| compound | symmetry | method | remark | formation energy [eV per atom] |
|---|---|---|---|---|
| PdCu₄Sb | F4̄3m | RPA@r²SCAN | - | -0.05 |
| LiBGeO4 | I-4 | HSE06 | - | -2.23 |
| GaSc₃SeTe₅ | Pm | r²SCAN+rVV10 | - | -1.20 |
| SrLa₂O₄ | Fd3̄m | r²SCAN+rVV10 | - | -3.44 |
| HfZr₂RuN₄ | I4/mmm | PBEsol | - | -1.32 |
| La₂Zn₃Al | Cm | HSE06 | - | -0.45 |
| Ag2Cu3Ge | R-3m | PBEsol | - | 0.00 |
| ScPt8 | I4/mmm | r²SCAN+SOC | - | -0.49 |
| GdLuCo₂Si₂ | Imma | HSE06 | - | -0.61 |
| In₃N₂ | R3̄m | rVV10 | - | 0.27 |
| MgGeO2 | P63mc | LDA | - | -1.92 |
| Ca₂Rh₃Mg | R3̄m | r2SCAN | - | -0.42 |
| Na₂GeMoN₄ | I4̄ | r²SCAN+rVV10 | - | -0.48 |
| WNbMo3 | R3m | r2SCAN | - | -0.08 |
| Cs₃FBr₂ | P3̄m1 | BLYP | - | -2.14 |
| TaNbCN | Imm2 | HSE06 | doubtful: it includes the strain energy of another functional's geometry | -0.76 |
| Zr₃Rh₂NiGa₃ | P6̄2m | r2SCAN | - | -0.84 |
| Sc₂NiIn | P4/mmm | RPA@r²SCAN | - | -0.49 |
| K₂PdO₃ | C2/m | HSE06 | - | -0.81 |
| Ba4Cu | Pm-3m | r²SCAN+D3(BJ)-ATM | - | 0.06 |
| H₃OBr | R3m | SCAN+rVV10 | doubtful: it relaxed to a cell whose proportions differ from the given one's by over 8% | -0.90 |
| CsRbLi₄Sb₂ | Pmm2 | HSE06 | - | -0.65 |
| ScGaTe₃ | Cmc2₁ | rVV10 | - | -0.73 |
| Mg₃Zn₃S₂Te₄ | Cm | PBEsol | - | -0.72 |